* C4H6ClN3O4 (P21/c): r²SCAN+rVV10 shifted to the HSE06 gap direct optical absorption onset E_onset at 1 μm⁻¹ 4.25 eV, calculated onset–gap separation (E_onset − E_gap) 0.15 eV, direct optical absorption onset E_onset at 10 μm⁻¹ 4.25 eV, direct optical absorption coefficient α at λ = 589 nm 0.00 per μm, ideal PCE at 0.5 μm absorber thickness (direct transitions only) 0.0 %